Calculated properties

| formula | space group | case | functional | remark | result |
|---|---|---|---|---|---|
| the gas-phase protolysis Mo(NH2)2Cl3 + NH3 → Mo(NH2)3Cl2 + HCl | - | - | transition-state theory with Eckart tunneling on ωB97M-V//ωB97X-D3(BJ) | this method missed its lab check on rates | log10 rate constant (cm3 molecule-1 s-1, 100 °C, high-P limit) -14.8; log10 rate constant (cm3 molecule-1 s-1, 200 °C, high-P limit) -14.5; log10 rate constant (cm3 molecule-1 s-1, 300 °C, high-P limit) -14.4; log10 rate constant (cm3 molecule-1 s-1, 400 °C, high-P limit) -14.2 |
| O interstitial near the amorphous HfO2/amorphous In2O3 interface | - | 3.1 Å deep in the amorphous HfO2 measured from interface #1, number of Hf bonds 3 for charge 0 e and 3 for charge -2 e | TASK | one site in one model; includes a wider rearrangement of the stack; the defect moves or rebonds away from this site; not converged with the cell's size; its depth differs with its charge; the same calculation in HSE06 missed its lab check | effective correlation energy U (negative for negative-U behavior), charge state -1 -1.44 eV |
| gaseous IrMeCl | - | name: chloro(methyl)iridium | binary-encounter-Bethe (BEB) theory on G0W0 levels//ωB97X-D3(BJ) | not checked against measurements; a ground state's spin is unsure | ⟨σ_ion v⟩ for Maxwellian electrons at kT_e = 2 eV 6.4e-16 m³/s; ⟨σ_ion v⟩ for Maxwellian electrons at kT_e = 3 eV 4.4e-15 m³/s; ⟨σ_ion v⟩ for Maxwellian electrons at kT_e = 5 eV 2.5e-14 m³/s; ⟨σ_ion v⟩ for Maxwellian electrons at kT_e = 10 eV 1.1e-13 m³/s |
| bulk GaSb (F-43m) in which 3.12% of the gallium sites are occupied by yttrium (impurity density 5.5×10²⁰ cm⁻³) | - | periodic array of neutral dopants, undoped r2SCAN+rVV10 lattice, site symmetry 3m, no SOC | TASK on r²SCAN geometries | not checked against measurements; another form is close in energy, and other methods may prefer it | energy shift of the top of the valence band on doping, with the cores of the host atoms lined up 0.057 eV; spectral weight P_Km(k) of the valence band edge state 94 %; fraction of the valence band edge state on yttrium 1.6 %; doping-induced conduction band edge shift (aligned at the host cores) 0.069 eV; Bloch spectral weight of the CB edge 85 %; projection of the CBM state onto Y 0.5 % |
| m-ZrO2 | - | aluminum-carbon pair (Al(Zr)–C(O)), charge +2, spin 1/2, on the O site with 3 Zr at a mean 2.09 Å, about C1 symmetry, nucleus: Zr with 7 O at 2.08 to 2.30 Å, 3.21 Å from the atom with the most spin | hybrid DFT (HSE06) | - | C_Q(⁹¹Zr) -31.1 MHz; electric field gradient asymmetry parameter 0.23; net unpaired spin inside the atomic Voronoi polyhedron 0.015 electrons; N_s↑ − N_s↓ in the atom's PAW sphere 0.004 electrons; p contribution to the site's PAW-sphere spin magnetisation 0.001 electrons; d contribution to the site's PAW-sphere spin magnetisation 0.010 electrons |
| W | Pm-3n | He(i) diffusion, He partial pressure 1 bar, ideal dilute solution model, compounds not considered | r²SCAN+rVV10 + harmonic transition-state theory on rescaled r²SCAN geometries and vibrations | not checked against measurements; rough, as the barrier is comparable to kT | log₁₀ of the permeability Φ (atoms m⁻¹ s⁻¹) at 100 °C -63.4; log₁₀ of the permeability Φ (atoms m⁻¹ s⁻¹) at 400 °C -28.0; log₁₀ of the permeability Φ (atoms m⁻¹ s⁻¹) at 800 °C -11.5 |
| α-cristobalite SiO2(101) surface with 4.9 single silanol groups per nm² | - | band of the bend of OH bonded to Si (mixed with the Si-O stretch of OH bonded to Si; motion of the slab's own bonds; 5 modes per cell) at the reacting site after the step Hf-O-H* + ZrCl4 → Hf-O-ZrCl3* + HCl (earlier: HfCl4 binds at O-H and loses Cl as HCl, then H2O replaces the grafted group's Cl with OH, releasing HCl (three times)), 1.6 nm² supercell | DFT (PBEsol) | not checked against measurements; the product may have lower forms; rough, from few k-points | I_IR per cell (in-plane, x + y) 690 km/mol |
| c-In2O3 | - | molybdenum-zinc pair (Mo(In)–Zn(In)), charge +2, on the In site with 6 O at 2.13 to 2.23 Å, atom: O with 1 Mo at 1.81 Å and 2 In at 2.38 Å, 1.8 Å from the defect | r²SCAN ΔSCF | such values missed their lab check | ΔE_B(O 1s) relative to the perfect crystal 1.55 eV; initial-state component of the oxygen 1s XPS chemical shift, referenced to the defect-free host 1.93 eV; final-state contribution to the O 1s core-level shift relative to the perfect crystal -0.38 eV |
| the aqueous cleavage of the Si-N bond of SiF3-N(SiH3)2 (a cluster model of silicon nitride) by OH⁻ | - | 1 further explicit water, etchant at 1 mol/L, associative path | ωB97M-V/SMD//B3LYP-D4 | this method missed its lab check; no saddle was found, so a constrained structure stands in for it; with so few waters the separated reactants lie too high, so the etchant seems too reactive | E_elec rel. to isolated reactants (TS1, Si-O formation/H transfer) -17.9 kJ mol⁻¹ |
| the aqueous oxidation of the Si-H bond of Si(SiH3)(OH)2-H (a cluster model of silicon) by H2O2 with HF | - | 3 further explicit waters, etchant at 1 mol/L, its parts already together, multistep oxidation | LC-ωPBE-D3(BJ)/SMD//B3LYP-D4 | this method missed its lab check | effective activation Gibbs energy at 25 °C (maximum rise above the lowest preceding minimum, reactants included) 131.5 kJ mol⁻¹; log10 of the Eyring rate constant per bond (s⁻¹) at 25 °C and 1 M preassociated etchant -10.3 |
| an O vacancy near the interface of orthorhombic Hf0.5Zr0.5O2(100) on amorphous SiO2 | - | 1.8 Å into the orthorhombic Hf0.5Zr0.5O2 from interface 2 | HISS | one site in one model; the same calculation in HSE06 missed its lab check | trap energy above the o-Hf0.5Zr0.5O2 valence band maximum, +2/+1 transition 4.42 eV; trap energy above the o-Hf0.5Zr0.5O2 valence band maximum, +1/0 transition 4.68 eV; trap energy above the o-Hf0.5Zr0.5O2 valence band maximum, 0/-2 transition 5.76 eV |
| amorphous ternary oxide containing indium and zinc in a mole ratio of 1 to 1 | - | Zn atom (bonded to 4 O; 3.39 Å from the defect) at an O vacancy (charge +2; the missing O was bonded to 4 In; nearest metals In at 2.6 Å, In at 2.7 Å, In at 2.7 Å, In at 2.8 Å and Zn at 3.4 Å) | DFT (r2SCAN) | such values missed their lab check; a learned potential made the glass; includes a lasting rearrangement of the glass | ⁶⁷Zn NQCC (C_Q) 18.3 MHz; quadrupolar asymmetry parameter η_Q 0.18 |
| NiCl2* dissociation to NiCl* + Cl* on the (100) face of Ni-terminated δ-Ni2Si, axes chosen so that b < a < c, carrying 5.7 I per nm² | - | 1.05 nm² surface supercell | r²SCAN+rVV10//rev-vdW-DF2 | the same calculation in rev-vdW-DF2 missed its lab check on clean surfaces' barriers; the barrier may be too low, as DFT didn't follow the whole path | E_TS − E(separately adsorbed products) 1.26 eV; apparent activation energy relative to the gas-phase reactant -2.64 eV; transition-state energy relative to that on the clean surface, both referenced to the gas phase 0.83 eV |
| Ge-doped zinc-blende ZnO (4.17% of cation sites) with 4.17% compensating cation vacancies | - | fully relaxed Zn44Ge2O48 supercell, one special quasi-random structure | r²SCAN+rVV10 | - | V/N_cation 23.33 Å3 |
| amorphous GeO2 | - | one Ar atom | rev-vdW-DF2 on r²SCAN+rVV10 geometries | not checked against measurements; a learned potential made the glass | permeation energy barrier ΔE_perm (top of the easiest pathway through the glass, with the free gas as zero), median value for 5 cells 1.06 eV; median E_a for diffusion (highest transition state on the easiest route through the glass vs. the most stable site, n = 5 cells) 1.28 eV |
| Ir | Fm-3m | Rh randomly substituted for Ir, concentration of 5.8 per 100 host sites | DFT (PBEsol) | - | d_min(Rh–Rh) 2.71 Å; minimum Rh–Ir nearest-neighbor distance 2.70 Å; d_min(Ir–Ir) 2.69 Å |